First-principles data

| Compound | Symmetry | Theory | Remark | Enthalpy of mixing ΔH_mix from the Pbam end members NaTe and CsTe [meV per atom] |
|---|---|---|---|---|
| Cs₅Na₃Te₈ | No. 8 | GGA-PBEsol | doubtful: the cell and its end members may not have kept one structure | 16.18 |